r2SCAN+rVV10 run on TiTa2CN2 (P-3m1) finished: D(E) averaged from about 0.2 eV below to about 0.2 eV above EF = 0.388 states/eV per atom